DFT results

According to DFT-PBEsol, ordered Ga0.25Al0.75P0.5As0.5 (space group Pm) (+2.4% axial strain in the [001] direction) (remark: doubtful) has a mean electronic relative permittivity of 9.738 and a long-wavelength refractive index (mean over directions) of 3.121. According to DFT-PBE, Ge5Si9 (space group R3m) (remark: doubtful) has a mean electronic relative permittivity of 14.56 and a long-wavelength refractive index (mean over directions) of 3.816. At the DFT-PBE level, InSc2BN4 (space group P3m1) (remark: doubtful) shows a mean electronic relative permittivity of 7.232 and a long-wavelength refractive index (mean over directions) of 2.689. According to DFT-PBEsol, ordered Ga0.5Al0.5P (space group P-4m2) ((100) biaxial strain, ε_∥ = -2.4%, ε_⊥ = 0) (remark: doubtful) has a mean electronic relative permittivity of 9.337 and a long-wavelength refractive index (mean over directions) of 3.056.